First-principles data

Q: What does MACE-MPA-0 (machine-learned potential) give for PtPdFe3 [I4mm]?
A: The atomic volume is 14 Å^3/atom.